(110)-oriented germanium in which every top surface atom carries one H atom, etch step (*Ge)(*GeH)2Ge(NH2) + HF(g) → (*Ge)(*GeH)GeF(NH2) + *GeH2 (HF breaking the Ge-Ge chain bond), 1.36 nm² cell / r2SCAN+rVV10 / ZPE correction to Ea (adsorbed state → TS): -0.17 eV / ZPE correction to the transition-state energy relative to the separated reactants: -0.07 eV / zero-point energy term in the adsorption energy of the pre-reaction complex: 0.1 eV / ZPE correction to the reaction energy (separated reactants → product): 0.01 eV
α-Al2O3(0001) hydroxylated to 15.3 bridging OH/nm², reaction O-H* + (O)2Zr(C5H5)(NMe2)* → (O)3Zr(C5H5)* + HNMe2 (later ligand exchange; following O-H* + ZrCp(NMe2)3 → O-Zr(C5H5)(NMe2)2* + HNMe2 and then O-H* + O-Zr(C5H5)(NMe2)2* → (O)2Zr(C5H5)(NMe2)* + HNMe2; the grafted Zr is bonded to three O of the surface), 1.37 nm² cell / r2SCAN+rVV10 (remark: the proton has already passed before the step; the saddle may be that of another motion; the starting fragment isn't quite the equation's) / ZPE correction to the activation barrier: -0.05 eV
α-cristobalite SiO2(101) with 4.9 single silanols per nm², reaction O-ZnCl* + Sb(SiMe3)3 → O-Zn(Sb(SiMe3)2)* + SiMe3Cl (ligand swap with a co-reactant; following O-H* + ZnCl2 → O-ZnCl* + HCl; the grafted Zn is bonded to one O and one OH of the surface), 1.63 nm² cell / r2SCAN+rVV10 / zero-point vibrational energy (ZPVE) correction to the barrier height, measured from the adsorbed state: -0.01 eV / zero-point energy correction to the transition-state energy relative to the separated reactants: -0.02 eV / ZPE shift of the initial-state adsorption energy (before reaction): -0.01 eV / ZPE(separated products) − ZPE(separated reactants): 0.00 eV
m-HfO2(-111) surface with mixed hydroxylation, 2.3 bridging and 2.3 terminal OH per nm², reaction O-H* + SiMe3(NHSiMe3) → O-SiMe3* + SiMe3(NH2) (first ligand exchange), 1.31 nm² cell / r2SCAN+rVV10 (remark: a more strongly bound state lies off this path; other bonds change too) / zero-point vibrational energy (ZPVE) correction to the barrier height, measured from the adsorbed state: 0.00 eV
(2×1)-reconstructed Si(100) surface with each dimer atom capped by a single H, etch step H2O2(g) → H2O (near the surface, with no covalent bond to it) + O (on the site's neighbour Si and a further Si), with the surface's Si-Si parted (the first reaction of H2O2 near the C-Si back bond of (*Si)2(*SiH)CH; C in place of the reacting Si atom), 1.18 nm² cell / r2SCAN+rVV10 / ZPE correction to Ea (adsorbed state → TS): -0.05 eV / ZPE correction to the transition-state energy relative to the separated reactants: -0.01 eV / zero-point energy term in the adsorption energy of the pre-reaction complex: 0.03 eV / ZPE correction to the reaction energy (separated reactants → product): 0.06 eV
NH2/NH-terminated β-Si3N4(0001) (6.0 and 6.0 nm⁻², respectively), reaction Si-N-H* + AlMe3 → Si-N-AlMe2* + CH4 (next cycle's ligand exchange; following N-H* + SiCl4 → N-SiCl3* + HCl and then N-SiCl3* + NH3 → N-SiCl2(NH2)* + HCl and then N-SiCl2(NH2)* + NH3 → N-SiCl(NH2)2* + HCl and then N-SiCl(NH2)2* + NH3 → N-Si(NH2)3* + HCl; the grafted Si is bonded to one NH of the surface), 1.50 nm² cell / r2SCAN+rVV10 / ΔZPE (adsorbed reactants → transition state): -0.06 eV / zero-point energy correction to the transition-state energy relative to the separated reactants: -0.01 eV / ZPE(adsorbed pre-reaction complex) − ZPE(separated reactants): 0.05 eV / ZPE contribution to ΔE_rxn (separated products relative to separated reactants): 0.04 eV
slab of AlN(10-10) with one OH adsorbed at each top-layer Al site and one H at each top-layer N site, etch step *Al + *NH + HF(g) + HF(g) → *Al-F + *NH-H + HF(g) (HF splitting its H-F bond over Al and NH, with a second HF as the proton's relay), 0.93 nm² cell / r2SCAN+rVV10 (remark: other bonds change too; the saddle covers only a later part of the step; the surface is metastable, as it has a lower form) / ZPE correction to Ea (adsorbed state → TS): 0.01 eV / ZPE correction to the transition-state energy relative to the separated reactants: 0.14 eV
otherwise clean Si0.5Ge0.5(001)-2×1, strained to the lattice of Si (−2.0%), reaction Ge2H5* → GeH2* + GeH3* (decomposition of an adsorbed fragment; the group's GeH3 moves to a surface Si atom that is three or more bonds from its site, and its Ge atom bonds to a surface Ge atom that is two bonds from its site) at the two atoms of one dimer (Si-Ge2H5 and Si-H), 2.36 nm² cell / r2SCAN+rVV10 (remark: a bare dimer is flat rather than buckled in some state; one random arrangement of the alloy; other bonds change too; the surface rearranged as it relaxed) / ΔZPE‡ from the initial state of the path: -0.07 eV